When Pd14NiMn (space group P4/mmm, tetragonal) is calculated with r2SCAN meta-GGA, the net magnetization is 0.50 T and the spin polarization at the Fermi level is -53 %.